DFT results

Formula	System	Theory	Remark	Result
Pca2_1 Hf0.5Zr0.5O2 (010) slab in vacuum (4 cation layers)	polar c axis, layer-by-layer Hf/Zr ordering, 2 adsorbed H2O per face per 27 Å² surface unit cell	r2SCAN on r2SCAN+rVV10 geometries	not checked against measurements	energy relative to the bulk monoclinic (P21/c) phase and free H2O at 0 K -18.2 meV per cation
nonpolar o-phase (Pbcn) HfO2 (011) film with 8 layers of metal ions and vacuum on both sides	indexing cell 4.9 Å × 5.7 Å × 5.2 Å, H2O uptake of 3 per 38 Å² per side	one-shot HSE06 on r2SCAN+rVV10 orbitals and geometries	not checked against measurements	energy relative to the bulk monoclinic (P21/c) phase and free H2O at 0 K 53.1 meV per cation; energy of the crystal that it was cut from relative to the bulk monoclinic (P21/c) phase 65.4 meV per cation
a free-standing (001) film of 2 cation layers cut from tetragonal (P42/nmc) ZrO2	indexed on a 3.6 × 3.6 × 5.2 Å cell, with 2 H2O taken up on each face per 26 Å² cell	r2SCAN on r2SCAN+rVV10 geometries	not checked against measurements; it may have no barrier to the lower form; only metastable	energy relative to the bulk monoclinic (P21/c) phase and free H2O at 0 K 59.0 meV per cation